BiLiOSe (P4/nmm) ((001)-plane biaxial strain: -0.75%) was studied in DFT-PBEsol, where its strain energy equals 0.944 meV atom⁻¹ and its average of the two in-plane principal stresses (tension taken as positive) equals -1.163 GPa.